First-principles data

ordered Hg₀.₄Zn₀.₆S₀.₂Se₀.₈ (space group R3m) by r2SCAN → conduction-band effective mass 0.06 m₀
ordered BaAs₂.₂₅P₀.₇₅ (space group P1) by LDA → conduction-band effective mass 0.63 m₀
ordered Ga₀.₅Al₀.₅P₀.₂₅Sb₀.₇₅ (space group Pmm2) by r2SCAN → conduction-band effective mass 0.15 m₀
ordered Al₂Sn₀.₅Si₀.₅Te (space group I4̄) by PBEsol (remark: doubtful) → conduction-band effective mass 0.34 m₀